Simulation summary

VOCl3 + SiH2Cl2 → V(SiH2ClO)Cl4 (addition, gas phase); transition-state theory with Eckart tunneling on ωB97M-V//ωB97X-D3(BJ) (remark: not checked against measurements; may be far slower at low pressure); common logarithm of the high-pressure limiting rate coefficient in cm³ molecule⁻¹ s⁻¹ at 100 °C -32.8; common logarithm of the high-pressure limiting rate coefficient in cm³ molecule⁻¹ s⁻¹ at 200 °C -29.1; common logarithm of the high-pressure limiting rate coefficient in cm³ molecule⁻¹ s⁻¹ at 300 °C -26.6; common logarithm of the high-pressure limiting rate coefficient in cm³ molecule⁻¹ s⁻¹ at 400 °C -24.8
gas-phase silylation Ti(N(CH3)2)2Cl2 + Si2H6 → Ti(N(CH3)2)(SiH3)Cl2 + SiH3N(CH3)2; transition-state theory with Eckart tunneling on ωB97M-V//ωB97X-D3(BJ) (remark: not checked against measurements); common logarithm of the high-pressure limiting rate coefficient in cm³ molecule⁻¹ s⁻¹ at 100 °C -31.7; common logarithm of the high-pressure limiting rate coefficient in cm³ molecule⁻¹ s⁻¹ at 200 °C -28.5; common logarithm of the high-pressure limiting rate coefficient in cm³ molecule⁻¹ s⁻¹ at 300 °C -26.3; common logarithm of the high-pressure limiting rate coefficient in cm³ molecule⁻¹ s⁻¹ at 400 °C -24.8
protolytic elimination of HCl from InCl3 + HBr to form InBrCl2 in the gas phase; transition-state theory with Eckart tunneling on ωB97M-V//ωB97X-D3(BJ) (remark: this method missed its lab check on rates; overstated, as the saddle lies below the reactants); common logarithm of the high-pressure limiting rate coefficient in cm³ molecule⁻¹ s⁻¹ at 100 °C -11.5; common logarithm of the high-pressure limiting rate coefficient in cm³ molecule⁻¹ s⁻¹ at 200 °C -11.8; common logarithm of the high-pressure limiting rate coefficient in cm³ molecule⁻¹ s⁻¹ at 300 °C -12.0; common logarithm of the high-pressure limiting rate coefficient in cm³ molecule⁻¹ s⁻¹ at 400 °C -12.1
protolytic elimination of HCl from Ta(CH3)3Cl2 + HBr to form Ta(CH3)3BrCl in the gas phase; transition-state theory with Eckart tunneling on PW6B95-D3(BJ)//ωB97X-D3(BJ) (remark: the same calculation in ωB97M-V missed its lab check on rates); common logarithm of the high-pressure limiting rate coefficient in cm³ molecule⁻¹ s⁻¹ at 100 °C -21.0; common logarithm of the high-pressure limiting rate coefficient in cm³ molecule⁻¹ s⁻¹ at 200 °C -19.4; common logarithm of the high-pressure limiting rate coefficient in cm³ molecule⁻¹ s⁻¹ at 300 °C -18.3; common logarithm of the high-pressure limiting rate coefficient in cm³ molecule⁻¹ s⁻¹ at 400 °C -17.5
gas-phase protolytic ligand exchange between In(CH3)3 and HN(CH3)2 forming In(N(CH3)2)(CH3)2 and CH4; transition-state theory with Eckart tunneling on r2SCAN-D4//ωB97X-D3(BJ) (remark: the same calculation in ωB97M-V missed its lab check on rates); common logarithm of the high-pressure limiting rate coefficient in cm³ molecule⁻¹ s⁻¹ at 100 °C -20.5; common logarithm of the high-pressure limiting rate coefficient in cm³ molecule⁻¹ s⁻¹ at 200 °C -19.5; common logarithm of the high-pressure limiting rate coefficient in cm³ molecule⁻¹ s⁻¹ at 300 °C -18.7; common logarithm of the high-pressure limiting rate coefficient in cm³ molecule⁻¹ s⁻¹ at 400 °C -18.1
protolytic elimination of HCl from SiH2Cl2 + HBr to form SiH2BrCl in the gas phase; transition-state theory with Eckart tunneling on CCSD(T)//ωB97X-D3(BJ) (remark: the same calculation in ωB97M-V missed its lab check on rates; its basis overbinds saddles with such heavy atoms, so the barrier is probably too low); common logarithm of the high-pressure limiting rate coefficient in cm³ molecule⁻¹ s⁻¹ at 100 °C -34.5; common logarithm of the high-pressure limiting rate coefficient in cm³ molecule⁻¹ s⁻¹ at 200 °C -29.9; common logarithm of the high-pressure limiting rate coefficient in cm³ molecule⁻¹ s⁻¹ at 300 °C -26.9; common logarithm of the high-pressure limiting rate coefficient in cm³ molecule⁻¹ s⁻¹ at 400 °C -24.7
the gas-phase protolysis GeH4 + HBr → GeH3Br + H2; transition-state theory with Eckart tunneling on CCSD(T)//ωB97X-D3(BJ) (remark: the same calculation in ωB97M-V missed its lab check on rates; its basis overbinds saddles with such heavy atoms, so the barrier is probably too low); common logarithm of the high-pressure limiting rate coefficient in cm³ molecule⁻¹ s⁻¹ at 100 °C -35.9; common logarithm of the high-pressure limiting rate coefficient in cm³ molecule⁻¹ s⁻¹ at 200 °C -30.8; common logarithm of the high-pressure limiting rate coefficient in cm³ molecule⁻¹ s⁻¹ at 300 °C -27.4; common logarithm of the high-pressure limiting rate coefficient in cm³ molecule⁻¹ s⁻¹ at 400 °C -25.0
gas-phase ligand-exchange reaction Ta(CH3)3Cl2 + GeH4 → TaH(CH3)3Cl + GeH3Cl; transition-state theory with Eckart tunneling on r2SCAN-D4//ωB97X-D3(BJ) (remark: not checked against measurements); common logarithm of the high-pressure limiting rate coefficient in cm³ molecule⁻¹ s⁻¹ at 100 °C -32.4; common logarithm of the high-pressure limiting rate coefficient in cm³ molecule⁻¹ s⁻¹ at 200 °C -28.3; common logarithm of the high-pressure limiting rate coefficient in cm³ molecule⁻¹ s⁻¹ at 300 °C -25.7; common logarithm of the high-pressure limiting rate coefficient in cm³ molecule⁻¹ s⁻¹ at 400 °C -23.8
protolytic elimination of CH4 from Al(CH3)I2 + HI to form AlI3 in the gas phase; transition-state theory with Eckart tunneling on r2SCAN-D4//ωB97X-D3(BJ) (remark: the same calculation in ωB97M-V missed its lab check on rates); common logarithm of the high-pressure limiting rate coefficient in cm³ molecule⁻¹ s⁻¹ at 100 °C -15.2; common logarithm of the high-pressure limiting rate coefficient in cm³ molecule⁻¹ s⁻¹ at 200 °C -14.9; common logarithm of the high-pressure limiting rate coefficient in cm³ molecule⁻¹ s⁻¹ at 300 °C -14.8; common logarithm of the high-pressure limiting rate coefficient in cm³ molecule⁻¹ s⁻¹ at 400 °C -14.6
gas-phase reaction of Pt(CH2CHCH2)2 with HCl giving the oxidative-addition product PtH(CH2CHCH2)2Cl; transition-state theory with Eckart tunneling on PBE0-D3(BJ)//ωB97X-D3(BJ) (remark: the same calculation in ωB97M-V missed its lab check on rates; may be far slower at low pressure); common logarithm of the high-pressure limiting rate coefficient in cm³ molecule⁻¹ s⁻¹ at 100 °C -24.3; common logarithm of the high-pressure limiting rate coefficient in cm³ molecule⁻¹ s⁻¹ at 200 °C -21.9; common logarithm of the high-pressure limiting rate coefficient in cm³ molecule⁻¹ s⁻¹ at 300 °C -20.2; common logarithm of the high-pressure limiting rate coefficient in cm³ molecule⁻¹ s⁻¹ at 400 °C -19.1
protolytic elimination of HCl from Ti(CH3)(NH2)Cl2 + NH3 to form Ti(CH3)(NH2)2Cl in the gas phase; transition-state theory with Eckart tunneling on PBE0-D3(BJ)//ωB97X-D3(BJ) (remark: the same calculation in ωB97M-V missed its lab check on rates); common logarithm of the high-pressure limiting rate coefficient in cm³ molecule⁻¹ s⁻¹ at 100 °C -21.4; common logarithm of the high-pressure limiting rate coefficient in cm³ molecule⁻¹ s⁻¹ at 200 °C -19.5; common logarithm of the high-pressure limiting rate coefficient in cm³ molecule⁻¹ s⁻¹ at 300 °C -18.4; common logarithm of the high-pressure limiting rate coefficient in cm³ molecule⁻¹ s⁻¹ at 400 °C -17.6
gas-phase ligand exchange Ru(acac)2(CO)2 + Al(CH3)3 → Ru(acac)(CH3)(CO)2 + Al(acac)(CH3)2, acac: acetylacetonate; transition-state theory with Eckart tunneling on ωB97M-V//ωB97X-D3(BJ) (ωB97X-V for some structures) (remark: not checked against measurements); common logarithm of the high-pressure limiting rate coefficient in cm³ molecule⁻¹ s⁻¹ at 100 °C -18.4; common logarithm of the high-pressure limiting rate coefficient in cm³ molecule⁻¹ s⁻¹ at 200 °C -17.8; common logarithm of the high-pressure limiting rate coefficient in cm³ molecule⁻¹ s⁻¹ at 300 °C -17.4; common logarithm of the high-pressure limiting rate coefficient in cm³ molecule⁻¹ s⁻¹ at 400 °C -17.0
protolytic elimination of HCl from MoOCl4 + HBr to form MoOBrCl3 in the gas phase; transition-state theory with Eckart tunneling on PBE0-D3(BJ)//ωB97X-D3(BJ) (remark: the same calculation in ωB97M-V missed its lab check on rates); common logarithm of the high-pressure limiting rate coefficient in cm³ molecule⁻¹ s⁻¹ at 100 °C -17.7; common logarithm of the high-pressure limiting rate coefficient in cm³ molecule⁻¹ s⁻¹ at 200 °C -16.8; common logarithm of the high-pressure limiting rate coefficient in cm³ molecule⁻¹ s⁻¹ at 300 °C -16.1; common logarithm of the high-pressure limiting rate coefficient in cm³ molecule⁻¹ s⁻¹ at 400 °C -15.7
gas-phase ligand-exchange reaction RuH2(O)F2 + SiH4 → RuH3(O)F + SiH3F; transition-state theory with Eckart tunneling on ωB97M-V//ωB97X-D3(BJ) (remark: not checked against measurements; a species has a lower, rearranged form); common logarithm of the high-pressure limiting rate coefficient in cm³ molecule⁻¹ s⁻¹ at 100 °C -18.4; common logarithm of the high-pressure limiting rate coefficient in cm³ molecule⁻¹ s⁻¹ at 200 °C -17.3; common logarithm of the high-pressure limiting rate coefficient in cm³ molecule⁻¹ s⁻¹ at 300 °C -16.6; common logarithm of the high-pressure limiting rate coefficient in cm³ molecule⁻¹ s⁻¹ at 400 °C -16.1
gas-phase ligand exchange Cu(iPr-amd) + SiCl4 → CuCl + SiCl3N(C(CH3)(NCH(CH3)2))(CH(CH3)2), iPr-amd: N,N'-diisopropylacetamidinate; transition-state theory with Eckart tunneling on ωB97M-V//ωB97X-D3(BJ) (remark: not checked against measurements; overstated, as the saddle lies below the reactants; the pair may be trapped as a complex); common logarithm of the high-pressure limiting rate coefficient in cm³ molecule⁻¹ s⁻¹ at 100 °C -15.9; common logarithm of the high-pressure limiting rate coefficient in cm³ molecule⁻¹ s⁻¹ at 200 °C -16.0; common logarithm of the high-pressure limiting rate coefficient in cm³ molecule⁻¹ s⁻¹ at 300 °C -15.9; common logarithm of the high-pressure limiting rate coefficient in cm³ molecule⁻¹ s⁻¹ at 400 °C -15.9
gas-phase ligand-exchange reaction InCl3 + SiF4 → InCl2F + SiClF3; transition-state theory with Eckart tunneling on r2SCAN-D4//ωB97X-D3(BJ) (remark: not checked against measurements; part of the path wasn't followed, so the barrier may be higher); common logarithm of the high-pressure limiting rate coefficient in cm³ molecule⁻¹ s⁻¹ at 100 °C -23.4; common logarithm of the high-pressure limiting rate coefficient in cm³ molecule⁻¹ s⁻¹ at 200 °C -20.5; common logarithm of the high-pressure limiting rate coefficient in cm³ molecule⁻¹ s⁻¹ at 300 °C -19.2; common logarithm of the high-pressure limiting rate coefficient in cm³ molecule⁻¹ s⁻¹ at 400 °C -18.4
gas-phase reaction of RuCl2(CO)2 with HI giving the oxidative-addition product RuHCl2I(CO)2; transition-state theory with Eckart tunneling on ωB97M-V//ωB97X-D3(BJ) (remark: this method missed its lab check on rates; one step's saddle wasn't found in DFT; may be far slower at low pressure); common logarithm of the high-pressure limiting rate coefficient in cm³ molecule⁻¹ s⁻¹ at 100 °C -20.4; common logarithm of the high-pressure limiting rate coefficient in cm³ molecule⁻¹ s⁻¹ at 200 °C -18.8; common logarithm of the high-pressure limiting rate coefficient in cm³ molecule⁻¹ s⁻¹ at 300 °C -17.8; common logarithm of the high-pressure limiting rate coefficient in cm³ molecule⁻¹ s⁻¹ at 400 °C -17.0
vapor-phase SiHCl insertion into a bond of SiH2Cl2 producing SiH2ClSiHCl2; transition-state theory with Eckart tunneling on ωB97M-V//ωB97X-D3(BJ) (remark: this method missed its lab check on rates; overstated, as the saddle lies below the reactants; may be far slower at low pressure); common logarithm of the high-pressure limiting rate coefficient in cm³ molecule⁻¹ s⁻¹ at 100 °C -15.2; common logarithm of the high-pressure limiting rate coefficient in cm³ molecule⁻¹ s⁻¹ at 200 °C -15.0; common logarithm of the high-pressure limiting rate coefficient in cm³ molecule⁻¹ s⁻¹ at 300 °C -14.9; common logarithm of the high-pressure limiting rate coefficient in cm³ molecule⁻¹ s⁻¹ at 400 °C -14.7
the gas-phase ligand exchange ReCl5 + BH3 → ReHCl4 + BH2Cl; transition-state theory with Eckart tunneling on ωB97M-V//ωB97X-D3(BJ) (ωB97X-V for some structures) (remark: not checked against measurements; overstated, as the saddle lies below the reactants; strong spin-orbit coupling is left out); common logarithm of the high-pressure limiting rate coefficient in cm³ molecule⁻¹ s⁻¹ at 100 °C -11.5; common logarithm of the high-pressure limiting rate coefficient in cm³ molecule⁻¹ s⁻¹ at 200 °C -11.6; common logarithm of the high-pressure limiting rate coefficient in cm³ molecule⁻¹ s⁻¹ at 300 °C -11.6; common logarithm of the high-pressure limiting rate coefficient in cm³ molecule⁻¹ s⁻¹ at 400 °C -11.6
the gas-phase protolysis TiF4 + PH3 → Ti(PH2)F3 + HF; transition-state theory with Eckart tunneling on PW6B95-D3(BJ)//ωB97X-D3(BJ) (remark: the same calculation in ωB97M-V missed its lab check on rates); common logarithm of the high-pressure limiting rate coefficient in cm³ molecule⁻¹ s⁻¹ at 100 °C -35.5; common logarithm of the high-pressure limiting rate coefficient in cm³ molecule⁻¹ s⁻¹ at 200 °C -30.7; common logarithm of the high-pressure limiting rate coefficient in cm³ molecule⁻¹ s⁻¹ at 300 °C -27.5; common logarithm of the high-pressure limiting rate coefficient in cm³ molecule⁻¹ s⁻¹ at 400 °C -25.3
gas-phase abstraction Ir(CH3NC(CH3)NCH3)(CO)2 + O → Ir(CH3NC(CH3)NCH2)(CO)2 + OH, Me-amd: N,N'-dimethylacetamidinate; transition-state theory with Eckart tunneling on ωB97M-V//ωB97X-D3(BJ) (remark: not checked against measurements; in ωB97M-V at 300 °C it's limited by collisions, so only an upper bound; overstated, as the saddle lies below the reactants; the pair may be trapped as a complex); common logarithm of the high-pressure limiting rate coefficient in cm³ molecule⁻¹ s⁻¹ at 100 °C -9.2; common logarithm of the high-pressure limiting rate coefficient in cm³ molecule⁻¹ s⁻¹ at 200 °C -9.2; common logarithm of the high-pressure limiting rate coefficient in cm³ molecule⁻¹ s⁻¹ at 300 °C -9.3; common logarithm of the high-pressure limiting rate coefficient in cm³ molecule⁻¹ s⁻¹ at 400 °C -9.5
gas-phase protolysis Pt(CH3)3Cp + PH3 → Pt(CH3)2(PH2)Cp + CH4; transition-state theory with Eckart tunneling on ωB97M-V//ωB97X-D3(BJ) (remark: this method missed its lab check on rates); common logarithm of the high-pressure limiting rate coefficient in cm³ molecule⁻¹ s⁻¹ at 100 °C -39.0; common logarithm of the high-pressure limiting rate coefficient in cm³ molecule⁻¹ s⁻¹ at 200 °C -33.7; common logarithm of the high-pressure limiting rate coefficient in cm³ molecule⁻¹ s⁻¹ at 300 °C -30.2; common logarithm of the high-pressure limiting rate coefficient in cm³ molecule⁻¹ s⁻¹ at 400 °C -27.7
the gas-phase protolysis Ti(N(CH3)2)3Cp + HI → Ti(N(CH3)2)3I + CpH; transition-state theory with Eckart tunneling on PW6B95-D3(BJ)//ωB97X-D3(BJ) (remark: the same calculation in ωB97M-V missed its lab check on rates; a far lower saddle may exist); common logarithm of the high-pressure limiting rate coefficient in cm³ molecule⁻¹ s⁻¹ at 100 °C -27.4; common logarithm of the high-pressure limiting rate coefficient in cm³ molecule⁻¹ s⁻¹ at 200 °C -24.6; common logarithm of the high-pressure limiting rate coefficient in cm³ molecule⁻¹ s⁻¹ at 300 °C -22.7; common logarithm of the high-pressure limiting rate coefficient in cm³ molecule⁻¹ s⁻¹ at 400 °C -21.4
gas-phase ligand-exchange reaction CoCl2 + Si2H6 → CoHCl + SiH3SiH2Cl; transition-state theory with Eckart tunneling on ωB97M-V//ωB97X-D3(BJ) (remark: not checked against measurements); common logarithm of the high-pressure limiting rate coefficient in cm³ molecule⁻¹ s⁻¹ at 100 °C -22.0; common logarithm of the high-pressure limiting rate coefficient in cm³ molecule⁻¹ s⁻¹ at 200 °C -20.2; common logarithm of the high-pressure limiting rate coefficient in cm³ molecule⁻¹ s⁻¹ at 300 °C -19.0; common logarithm of the high-pressure limiting rate coefficient in cm³ molecule⁻¹ s⁻¹ at 400 °C -18.1
protolytic elimination of CH4 from Sn(CH3)2Cl2 + HCl to form Sn(CH3)Cl3 in the gas phase; transition-state theory with Eckart tunneling on PBE0-D3(BJ)//ωB97X-D3(BJ) (remark: the same calculation in ωB97M-V missed its lab check on rates); common logarithm of the high-pressure limiting rate coefficient in cm³ molecule⁻¹ s⁻¹ at 100 °C -27.6; common logarithm of the high-pressure limiting rate coefficient in cm³ molecule⁻¹ s⁻¹ at 200 °C -24.6; common logarithm of the high-pressure limiting rate coefficient in cm³ molecule⁻¹ s⁻¹ at 300 °C -22.6; common logarithm of the high-pressure limiting rate coefficient in cm³ molecule⁻¹ s⁻¹ at 400 °C -21.2
gas-phase ligand-exchange reaction GaF3 + GeH4 → GaHF2 + GeH3F; transition-state theory with Eckart tunneling on ωB97M-V//ωB97X-D3(BJ) (remark: not checked against measurements); common logarithm of the high-pressure limiting rate coefficient in cm³ molecule⁻¹ s⁻¹ at 100 °C -16.4; common logarithm of the high-pressure limiting rate coefficient in cm³ molecule⁻¹ s⁻¹ at 200 °C -15.6; common logarithm of the high-pressure limiting rate coefficient in cm³ molecule⁻¹ s⁻¹ at 300 °C -15.0; common logarithm of the high-pressure limiting rate coefficient in cm³ molecule⁻¹ s⁻¹ at 400 °C -14.6
gas-phase protolysis SiH3N(CH3)2 + (CH3)2NNH2 → SiH2(N(CH3)2)(NHN(CH3)2) + H2; transition-state theory with Eckart tunneling on PW6B95-D3(BJ)//ωB97X-D3(BJ) (remark: the same calculation in ωB97M-V missed its lab check on rates); common logarithm of the high-pressure limiting rate coefficient in cm³ molecule⁻¹ s⁻¹ at 100 °C -35.1; common logarithm of the high-pressure limiting rate coefficient in cm³ molecule⁻¹ s⁻¹ at 200 °C -31.3; common logarithm of the high-pressure limiting rate coefficient in cm³ molecule⁻¹ s⁻¹ at 300 °C -28.7; common logarithm of the high-pressure limiting rate coefficient in cm³ molecule⁻¹ s⁻¹ at 400 °C -26.8
the gas-phase ligand exchange SiHBr3 + SiH4 → SiH2Br2 + SiH3Br; transition-state theory with Eckart tunneling on r2SCAN-D4//ωB97X-D3(BJ) (remark: not checked against measurements); common logarithm of the high-pressure limiting rate coefficient in cm³ molecule⁻¹ s⁻¹ at 100 °C -37.5; common logarithm of the high-pressure limiting rate coefficient in cm³ molecule⁻¹ s⁻¹ at 200 °C -32.3; common logarithm of the high-pressure limiting rate coefficient in cm³ molecule⁻¹ s⁻¹ at 300 °C -28.9; common logarithm of the high-pressure limiting rate coefficient in cm³ molecule⁻¹ s⁻¹ at 400 °C -26.4
gas-phase protolytic ligand exchange between VCl4 and HN(CH3)2 forming V(N(CH3)2)Cl3 and HCl; transition-state theory with Eckart tunneling on r2SCAN-D4//ωB97X-D3(BJ) (remark: the same calculation in ωB97M-V missed its lab check on rates); common logarithm of the high-pressure limiting rate coefficient in cm³ molecule⁻¹ s⁻¹ at 100 °C -15.6; common logarithm of the high-pressure limiting rate coefficient in cm³ molecule⁻¹ s⁻¹ at 200 °C -15.3; common logarithm of the high-pressure limiting rate coefficient in cm³ molecule⁻¹ s⁻¹ at 300 °C -15.0; common logarithm of the high-pressure limiting rate coefficient in cm³ molecule⁻¹ s⁻¹ at 400 °C -14.8
gas-phase reaction Ru(EtCp)(dmpd) + Si(NH2)4 → Ru(dmpd)(NH2) + Si(NH2)3(cyclo[C(CH2CH3)CHCHCHCH]), second reactant: a molecular model of an amino group; surface modeled: silicon nitride; dmpd: 2,4-dimethylpentadienyl; transition-state theory with Eckart tunneling on r2SCAN-D4//ωB97X-D3(BJ) (remark: not checked against measurements; another of the model's groups binds in the highest saddle, which may lie too low; a lower saddle may exist); common logarithm of the high-pressure limiting rate coefficient in cm³ molecule⁻¹ s⁻¹ at 100 °C -47.0; common logarithm of the high-pressure limiting rate coefficient in cm³ molecule⁻¹ s⁻¹ at 200 °C -39.7; common logarithm of the high-pressure limiting rate coefficient in cm³ molecule⁻¹ s⁻¹ at 300 °C -35.7; common logarithm of the high-pressure limiting rate coefficient in cm³ molecule⁻¹ s⁻¹ at 400 °C -32.8
gas-phase protolysis TiCpCl2F + HF → TiCpClF2 + HCl; transition-state theory with Eckart tunneling on CCSD(T)//ωB97X-D3(BJ) (remark: the same calculation in ωB97M-V missed its lab check on rates; its basis overbinds saddles with such heavy atoms, so the barrier is probably too low); common logarithm of the high-pressure limiting rate coefficient in cm³ molecule⁻¹ s⁻¹ at 100 °C -18.7; common logarithm of the high-pressure limiting rate coefficient in cm³ molecule⁻¹ s⁻¹ at 200 °C -17.6; common logarithm of the high-pressure limiting rate coefficient in cm³ molecule⁻¹ s⁻¹ at 300 °C -16.9; common logarithm of the high-pressure limiting rate coefficient in cm³ molecule⁻¹ s⁻¹ at 400 °C -16.3
the gas-phase protolysis W(CH3O)Cl5 + CH3OH → W(CH3O)2Cl4 + HCl; transition-state theory with Eckart tunneling on r2SCAN-D4//ωB97X-D3(BJ) (ωB97X-V for some structures) (remark: the same calculation in ωB97M-V missed its lab check on rates; part of the path wasn't followed, so the barrier may be higher); common logarithm of the high-pressure limiting rate coefficient in cm³ molecule⁻¹ s⁻¹ at 100 °C -23.3; common logarithm of the high-pressure limiting rate coefficient in cm³ molecule⁻¹ s⁻¹ at 200 °C -21.6; common logarithm of the high-pressure limiting rate coefficient in cm³ molecule⁻¹ s⁻¹ at 300 °C -20.4; common logarithm of the high-pressure limiting rate coefficient in cm³ molecule⁻¹ s⁻¹ at 400 °C -19.6